Simulation summary

compound, space group, system, theory, remark, result
HF2⁻-mediated Ge–Si bond scission in the SiGe model cluster Ge(SiH3)F2-SiH3 in water, -, "extra explicit waters: 3, etchant: 1 M, mechanism: associative", ωB97M-V/SMD//B3LYP-D4, this method missed its lab check, "Gibbs energy of the third intermediate relative to the separated reactants (adduct, 25 °C) 68.5 kJ/mol; Gibbs energy of the fourth transition state relative to the separated reactants (Ge-Si breaks, 25 °C) 141.3 kJ/mol; Gibbs energy of the fourth intermediate relative to the separated reactants (with the bond broken and a new group on the center, 25 °C) 129.7 kJ/mol; Gibbs energy of the product complex relative to the separated reactants (25 °C) -35.8 kJ/mol"
amorphous oxide with a metal composition of In:Ga:Zn = 2:1:1, -, "In atom (bonded to 5 O; 3.80 Å from the defect) at an O vacancy holding one H (charge -1; as H on metal; the missing O was bonded to 2 In and 1 Ga; nearest metals In at 1.9 Å, Ga at 2.1 Å, In at 2.3 Å, Zn at 2.7 Å and Zn at 3.2 Å)", r2SCAN, "not checked against measurements; a learned potential made the glass; it may ionize in a larger cell; metals trap two of the electrons, and in HSE06 such forms are almost never as stable as charge +1; without the cell's charged background, about 0.2 eV higher per unit of positive charge; with the core hole its sign may differ", initial-state In 1s binding-energy shift (relative to its element's mean in the defect-free film) 0.16 eV; initial-state In 1s binding-energy shift (relative to the same atom without the defect) 0.06 eV
O2 adsorbed on Ir(111) precovered with 1.2 (MeCp) per nm², -, 1.61 nm² cell, optB88-vdW//rev-vdW-DF2, the same calculation in rev-vdW-DF2 missed its lab check on clean surfaces, adsorption energy (negative if bound) -1.76 eV
Ni(PF3)4 adsorbed on Al/Ni-terminated NiAl(110), -, -, rev-vdW-DF2, this method missed its lab check, "adsorption energy (negative if bound) -0.45 eV; formation energy (against Ni(s), HF(g), PH3(g) and H2(g)) -7.96 eV"
a-Si3N4 with 4.3 NH2/nm² and 4.3 NH/nm², -, "reaction N-H* + Ru(EtCp)2 → N-Ru(EtCp)* + EtCpH (Ru(EtCp)2 = bis(ethylcyclopentadienyl)ruthenium) at a full inhibitor layer of pivalic acid (bound by tBuCOOH + NH2* → C5H9O2* + NH3; 3.4 per nm²), less one molecule per cell,, A = 1.16 nm², P = 10 Pa", transition-state theory on r2SCAN+rVV10, not checked against measurements; a higher saddle may lie on the way; its edge-sharing tetrahedra may be unusually reactive; one patch of a glass that a learned potential made; the slab has a lower form; with estimated vibrations, "log10 of the net rate per site in s⁻¹, ignoring competing reactions (150 °C) -39.6; log10 of the net rate per site in s⁻¹, ignoring competing reactions (250 °C) -32.3; log10 of the net rate per site in s⁻¹, ignoring competing reactions (350 °C) -27.4"
Cl-terminated Si(100)-(2×1) (one Cl per dimer atom), -, "surface Si atom (bonded to 4 Si, and to Ru of the adsorbate; 4.2 Å below the adsorbate-free surface's top heavy atom) beside reacted RuO4 (split into Ru (on Si) and 4 × O (on Si)), coverage = 0.85/nm2", HSE06 ΔSCF on r2SCAN+rVV10 geometries, "its lab check passed, but had no case like this; other products may be lower", "core-level Si 2p3/2 binding energy (from the vacuum level of the adsorbate-free surface, calibrated to one measured line) 105.03 eV; core-level Si 2p3/2 binding-energy shift (relative to the substrate's own line) -0.04 eV"
InGaZnO4, P2/m, "W on Ga's site, Ga and Zn ordered in rows, charge +3, atom: Zn with 4 O at 1.91 to 2.10 Å, 3.4 Å from the defect", r2SCAN ΔSCF, "such values missed their lab check, which had only other elements", core-level Zn 2p binding-energy shift (relative to the perfect crystal) 1.28 eV; initial-state part of the Zn 2p shift (relative to the perfect crystal) 1.36 eV; final-state (screening) part of the Zn 2p shift (relative to the perfect crystal) -0.08 eV
S at the (10-11)[1-210] symmetric tilt grain boundary in hcp Ru, -, 1.52 solute atoms per nm², PBEsol, the same calculation in r2SCAN missed its lab check, segregation energy from its most stable site in bulk Ru (negative if bound) (most stable site) -1.11 eV
gas-phase reaction SiHBr3 → SiBr3 + H, -, -, a collision-limit estimate on ωB97M(2)//PBE0-D3(BJ), not checked against measurements, log10 of an upper bound on the high-pressure rate constant in s⁻¹ (200 °C) -24.2; log10 of an upper bound on the high-pressure rate constant in s⁻¹ (300 °C) -17.0; log10 of an upper bound on the high-pressure rate constant in s⁻¹ (400 °C) -12.0
"Rh/Ta(110), single adatom at a close-packed step", -, -, transition-state theory on r2SCAN+rVV10 with PBEsol's prefactor, this method missed its lab check on barriers; the slab's magnetism may be an artefact, rate per path of hopping along the step's foot (25 °C) 840 s⁻¹; rate per path of hopping along the step's foot (100 °C) 65000 s⁻¹; rate per path of hopping along the step's foot (250 °C) 9.2e+06 s⁻¹; rate per path of hopping along the step's foot (400 °C) 1.4e+08 s⁻¹
ionization of the monoanion [Co(OH)3(H2O)]⁻ to the dianion [Co(OH)4]²⁻ and H⁺ in aqueous media, -, -, ωB97M-V/SMD//B3LYP-D4 with no outer waters and a literature proton hydration energy, this method missed its lab check; the method's mean absolute error on like measurements is 4.1 log units, pKa at 25 °C 15.3; standard Gibbs energy of reaction at 25 °C 87.4 kJ/mol
Al substituted at the Ta position in non-crystalline Ta39Al14N47, -, averaged over sites, r2SCAN, not checked against measurements; a learned potential made the glass; some hops don't start from their lowest state; sites were chosen for an easy hop of the host's atom, binding energy to a neighbouring Ta vacancy (positive if they attract) -0.01 eV; barrier to hop into a neighbouring Ta vacancy 0.31 eV; activation energy of the vacancy hop relative to Ta's own (barrier difference less binding) -1.15 eV
W, Im-3m, "free-standing 0.67 nm thick (110) film, 3 atomic layers, with 7 O atoms/nm² adsorbed in an ordered layer on the top face, 300 K, current along [1-1-1]", RPBE on rescaled r2SCAN geometries, not checked against measurements, ballistic conductance per width (Fermi level shifted by -0.2 eV) 8.24 G₀/nm; ballistic conductance per width (Fermi level shifted by -0.1 eV) 7.94 G₀/nm; ballistic conductance per width (Fermi level shifted by +0.1 eV) 8.49 G₀/nm; ballistic conductance per width (Fermi level shifted by +0.2 eV) 8.96 G₀/nm
gas-phase dissociative ionization e⁻ + Si(NMe2)(OH) → Si(OH)⁺ + NMe2 + 2 e⁻, -, -, PBE0-D3(BJ)//ωB97X-D3(BJ), not checked against measurements, thermochemical threshold energy at 0 K 10.63 eV
bare silver (111) facet, -, "etch step NF3(g) → F (on 3 Ag) + NF2 (near the surface, with no covalent bond to it) (NF3 breaking its N-F bond), periodic surface cell, 1.15 nm² in area", r2SCAN+rVV10, a structure isn't fully relaxed, zero-point correction to the activation barrier (from the adsorbed state) -0.05 eV; zero-point correction to the transition-state energy (relative to the separated reactants) -0.05 eV
gaseous CFBr⁺, -, "doublet, cation of: bromofluoromethylene", ωB97X-D3(BJ), -, zero-point energy 0.168 eV
C2H4 adlayer on the Al/Rh-terminated RhAl(110) surface, -, slab area 1.01 × 10⁻¹⁴ cm² per cell, rev-vdW-DF2, -, work function (1.0 per nm²) 4.61 eV; mean Bader charge per adsorbate (1.0 per nm²) -0.16 e; work function (2.0 per nm²) 4.27 eV; mean Bader charge per adsorbate (2.0 per nm²) -0.17 e; work function (3.0 per nm²) 3.95 eV; mean Bader charge per adsorbate (3.0 per nm²) -0.18 e
"amorphous SiO2 with 4.1 OH per nm², carrying the product of Ru(chd)(CO)3 → Ru(chd)(CO)2* + CO", -, "reaction Ru(chd)(CO)2* + H2 → Ru(chd)(CO)(H2)* + CO (with the co-reactant's H-H bond parted), 1.45 nm² of surface per supercell", r2SCAN+rVV10, one patch of a glass that a learned potential made; the precursor's own reaction is doubtful; the slab has a lower form, length of the new Ru-H bond in the product 1.56 Å
"H atom transfer from adsorbed CH3C to the Si-terminated (112) surface of tetragonal WSi2, leaving CH2C*", -, -, harmonic transition-state theory on optB88-vdW//rev-vdW-DF2, the same calculation in rev-vdW-DF2 missed its lab check on barriers, log10 of the forward rate constant in s⁻¹ (200 °C) 0.9; log10 of the forward rate constant in s⁻¹ (300 °C) 3.0; log10 of the forward rate constant in s⁻¹ (400 °C) 4.5
Si–Si bond breaking by HF attack on Si(SiH3)2F-SiH3 in water (cluster model for Si), -, "extra explicit waters: 3, etchant: 1 M, mechanism: associative", DLPNO-CCSD(T)/CBS//B3LYP-D4 plus ωB97M-V/SMD solvation, "this method missed its lab check; in ωB97M-V/SMD it lies below a neighboring minimum, so is no barrier from that side", "Gibbs energy of the first transition state relative to the separated reactants (Si-F forms and H transfer, 25 °C) 50.8 kJ/mol"
MoOCl2 adsorbate on Mo(110), -, -, rev-vdW-DF2, "this method missed its lab check on binding energies; some starts fell apart, so it may be short-lived", harmonic free energy of adsorption at 10 Pa (200 °C) -3.61 eV; harmonic free energy of adsorption at 10 Pa (300 °C) -3.31 eV; harmonic free energy of adsorption at 10 Pa (400 °C) -3.02 eV
neutral Br atom interacting with a neutral Ta atom in vacuum, -, most stable electronic state found within the spin-unrestricted approach, scalar-relativistic r2SCAN, -, net number of unpaired spins (0.35 Å apart) 0.00; net number of unpaired spins (0.4 Å apart) 2; net number of unpaired spins (0.45 Å apart) 2; net number of unpaired spins (0.5 Å apart) 0.00; net number of unpaired spins (0.6 Å apart) 0.00; net number of unpaired spins (0.7 Å apart) 0.00
rutile tin(IV) oxide, #136, iron interstitial, DD-RSH-CAM, a lower state may be missing; this method missed its lab check on levels, zero phonon line (hole capture at charge +2) 2.84 eV; relaxation energy (hole capture at charge +2) 1.18 eV; mean phonon energy (hole capture at charge +2) 66 meV; lower bound on the Huang Rhys factor (hole capture at charge +2) 17.9; classical barrier to nonradiative capture (hole capture at charge +2) 0.58 eV; emission peak if radiative (hole capture at charge +2) 1.66 eV
4H-SiC, P63mc, "Cl on C's site next to interstitial H, 4H polytype, charge -1, spin 1/2, on the hexagonal site of C, about C1 symmetry, nucleus: C with 4 Si at 1.84 to 1.89 Å, 1.84 Å from the atom with the most spin", r2SCAN on HSE06 geometries, in a test radical the isotropic part was over 25% off the all-electron value, isotropic ¹³C hyperfine coupling a 25.6 MHz; axial ¹³C hyperfine coupling b (A∥ = a + 2b) 2.84 MHz
gold, -, "vacancy-assisted diffusion of substitutional aluminum on gold sites, path: the lowest for long-range travel", RPBE, a rival form or path lies close; the same calculation in PBEsol missed its lab check, migration volume (positive if pressure raises the barrier) 3.6 Å³; slope of the migration barrier with tensile biaxial strain in the (111) plane (minimum over orientations) -33 meV/%; slope of the migration barrier with tensile biaxial strain in the (111) plane (maximum over orientations) 2 meV/%; slope of the migration barrier with tensile strain under uniaxial stress along [100] (minimum over orientations) -23 meV/%; slope of the migration barrier with tensile strain under uniaxial stress along [100] (maximum over orientations) 8 meV/%
the gas-phase protolysis Al(CH3)2Cl + HI → Al(CH3)2I + HCl, -, -, ωB97X-D3(BJ), -, Al-I distance (new bond in the first product) 2.47 Å; Al-I Mayer bond order (new bond in the first product) 1.13; Hirshfeld charge on the Al in the first product 0.53 e; H-Cl distance (new bond in the second product) 1.28 Å; H-Cl Mayer bond order (new bond in the second product) 0.99
H-terminated GaN(0001), -, "reaction AlCl3(g) + H* → AlCl2* + HCl(g) (exchange with a surface group; the molecule's Cl atom bonds to the surface group's H atom, and the rest of the molecule stays on the surface) at a surface Ga atom, H adatoms at 0.75 per surface atom, 1.05 nm² cell", transition-state theory on HSE06-D3(BJ)//r2SCAN+rVV10, not checked against measurements; the products lie above the transition state, "log10 of the rate of crossing the barrier in s⁻¹ (from the gas at 1 Torr, per free site, 1100 °C) 4.2; log10 of the rate constant of crossing the barrier in s⁻¹ (from an intermediate, 700 °C) 6.3; log10 of the rate constant of crossing the barrier in s⁻¹ (from an intermediate, 900 °C) 7.5; log10 of the rate constant of crossing the barrier in s⁻¹ (from an intermediate, 1100 °C) 8.3"
anatase TiO2 with 1 Zn for Ti and 1 W for Ti in 8 formula units, -, "lowest arrangement found, stress-free, space group P-42m, the ideal anatase cell's axes a ≤ b", LDA, the same calculation in PBEsol on the r2SCAN+rVV10 structure missed its lab check, optical permittivity along a 6.56; optical permittivity along b 6.56; optical permittivity along c 5.93
gas-phase dissociative ionization e⁻ + InMe(dmp) → In(dmp) + CH3⁺ + 2 e⁻, -, dmp: 3-dimethylaminopropyl, B2GP-PLYP-D3(BJ)//ωB97X-D3(BJ), not checked against measurements, thermochemical threshold energy at 0 K 10.93 eV
neutral B atom interacting with a neutral Ga atom in vacuum, -, "zero of energy at infinitely separated atoms, lowest electronic state obtained", scalar-relativistic Hartree-Fock, not checked against measurements, interaction energy (0.8 Å apart) 69.04 eV; interaction energy (0.9 Å apart) 45.02 eV; interaction energy (1 Å apart) 30.16 eV; interaction energy (1.1 Å apart) 20.40 eV; interaction energy (1.2 Å apart) 13.63 eV; interaction energy (1.3 Å apart) 8.492 eV
SiI3N(CH3)2 adsorbed on Si-terminated ZrSi2(021) (axes c < a < b), -, -, optB88-vdW//rev-vdW-DF2, "the same calculation in rev-vdW-DF2 missed its lab check on binding energies; some starts fell apart, so it may be short-lived", harmonic free energy of adsorption at 10 Pa (200 °C) 0.30 eV; harmonic free energy of adsorption at 10 Pa (300 °C) 0.59 eV; harmonic free energy of adsorption at 10 Pa (400 °C) 0.87 eV
gaseous InHMe2⁺, -, "doublet, cation of: hydridodimethylindium", ωB97X-D3(BJ), -, zero-point energy 2.060 eV